DFT results

Q: What does r2SCAN+rVV10 give for the band of the O-H stretch of hydrogen-bonded OH bonded to Si (one mode per cell) at the reacting site before the step B-O-H* + Hf(NMe2)4 → B-O-Hf(NMe2)3* + HNMe2 (earlier: BCl3 binds at O-H and loses Cl as HCl, then H2O replaces the grafted group's Cl with OH, releasing HCl (twice)) on hydroxylated (101) face of α-cristobalite SiO2 with 4.9 OH nm⁻² present as single silanols (computational cell 1.6 nm² in area) (remark: not checked against measurements)?
A: The infrared intensity I_⊥ (per cell, field perpendicular to the surface plane) is 50 km/mol.